Within AM05, LiMgGa2Ge2 (P3m1) (shear strain of +6.75% between the [0001] and [1-100] directions) is found to have a computed E_gap of 0.00 eV.
Within HSE06@PBE, Ge3Sn3N8 (P-6) is found to have a computed smallest valence-to-conduction band gap at the same k-point of 2.001 eV.
cubic SnTiO3 (in the PbTiO3 lattice) was studied in WC (remark: doubtful), where its electron effective mass equals 0.64 m0.
ScNbSi4 (I4/mmm) was studied in AM05, where its average DOS within approximately ±0.2 eV of the Fermi level equals 0.538 states/eV per atom.